Simulation summary

Within SevenNet-l3i5 (machine-learned potential), orthorhombic ordered YMn2Sn1.5Si0.5 (space group Amm2) (remark: not the ground state) is found to have a Voigt–Reuss–Hill shear modulus of 29.92 GPa, a Hill-averaged Young's modulus of 79.18 GPa, a maximum zone-centre vibrational frequency of the computational cell of 348.6 cm^-1, a mixing enthalpy with respect to I4/mmm YMn2Si2 and I4/mmm YMn2Sn2 of 2.114 meV per atom, a ν_VRH of 0.323 and a polycrystalline P-wave velocity of 4.091 km s⁻¹.
GeSnS2Se2 (space group Cm) was studied in rVV10, where its Voigt–Reuss–Hill shear modulus equals 18.23 GPa, its Hill-averaged Young's modulus equals 47.03 GPa and its ν_VRH equals 0.290.
Nb2Ta2CN3 (space group P3m1) was studied in PET-MAD-S 1.6 (machine-learned potential), where its Voigt–Reuss–Hill shear modulus equals 192.1 GPa, its Hill-averaged Young's modulus equals 464.3 GPa, its elastic modulus C11 equals 483.7 GPa, its elastic modulus C12 equals 123.4 GPa, its elastic modulus C13 equals 144.9 GPa and its elastic modulus C33 equals 614.7 GPa.
KAsO3 (space group R-3) was studied in PET-OMat-S (machine-learned potential), where its Voigt–Reuss–Hill shear modulus equals 43.08 GPa, its Hill-averaged Young's modulus equals 107.6 GPa, its elastic modulus C11 equals 194.8 GPa, its elastic modulus C12 equals 71.70 GPa, its elastic modulus C13 equals 19.83 GPa and its elastic modulus C33 equals 92.98 GPa.